DFT results

ScMg2Cu (I4/mmm); DFT-r2SCAN; formation enthalpy: -0.13 eV atom⁻¹
K₆Br₅F (#12); r2SCAN+rVV10; m_e* at 2° from c: 0.42 m_0; electron effective mass perpendicular to that direction: 0.41 m_0
ZnPt₆Rh (#123); DFT-r2SCAN; reflectivity (450 nm): 66 %; reflectivity (550 nm): 71 %; reflectivity (633 nm): 73 %; reflectivity (650 nm): 74 %
Ac₂AsH₂I (#164); DFT-r2SCAN; principal EFG component V_zz at the H site: -0.28 ×10²¹ V/m²; asymmetry parameter η of the H EFG tensor: 0.00; magnitude of the H quadrupole coupling constant: 0.019 MHz; frequency of the uppermost H NQR line: 0.014 MHz; principal EFG component V_zz at the I site: 12.5 ×10²¹ V/m²; asymmetry parameter η of the I EFG tensor: 0.00
Cu₅Pt₆W (#65); DFT-r2SCAN; L* (CIELAB colour): 84; CIELAB red-green coordinate a*: 0.00; CIELAB b*: 2; CIE 1976 a,b chroma: 2
CsRb2MoF6 (P21/c); r2SCAN+U; E_above_hull: 25 meV atom⁻¹; volumetric mass density: 4.10 g/cm3
SbI₃Br₂Cl₆ (#2); r2SCAN+rVV10; C24: 1.0 GPa; C25: 2.1 GPa; C26: -0.3 GPa; C34: 3.5 GPa; C35: 4.8 GPa; C36: -1.7 GPa
SnFeHf (#63); DFT-r2SCAN; net spin moment: 0.00 μB/atom
InMgY₂N (#123); DFT-r2SCAN; ρλ figure of merit along the worst transport axis: 209 ×10⁻¹⁶ Ω m²
BaCa2Al (P4mm); DFT-r2SCAN; reflectivity (450 nm): 45 %; reflectivity (550 nm): 59 %; reflectivity (633 nm): 67 %; reflectivity (650 nm): 68 %
Rb3CuPd2F9 (C2/m); DFT-r2SCAN; splitting between the top valence band and the next same-spin band: 0.08 eV
Sn₂Zr (#180); DFT-r2SCAN; volume-normalized absorption cross section of a small nanosphere in water (400–700 nm): 12 μm²/μm³; volume-normalized absorption cross section of a small nanosphere in water (700–1350 nm): 4.5 μm²/μm³